Computed values

Q: What does PET-MAD-S 1.6+D3(BJ) (machine-learned potential) give for tetragonal AlGa₂Sb₃ [I4̄m2, no. 119]?
A: The volume is 28.6 Å³/atom.

Q: What does PBEsol give for CdPbSSe [R3m]?
A: The volume is 23.7 Å³/atom.